Computed values

When Mg4Au2Sn (R-3m) is calculated with DFT (r2SCAN), the unit-cell edge length a is 4.634 angstrom and the cell length c is 23.56 angstrom.
When the scheelite-type CaWO$_{4}$(101) surface (thickness t = 9.5 Å) is calculated with HLE17, the ionization potential (IP) is 7.74 eV.
When ZrTiAg (P4/nmm) is calculated with SevenNet-l3i5 (machine-learned potential) (remark: without LO-TO splitting), the maximum zone-center phonon frequency (no LO-TO splitting) is 218 1/cm.
When the LaPd$_{2}$Ga(11-20) surface (P6$_{3}$/mmc) (thickness t = 11.0 Å) is calculated with DFT (r2SCAN), the near-Fermi-level density of states (DOS, window half-width ≈ 0.2 eV) is 0.500 states/eV per atom.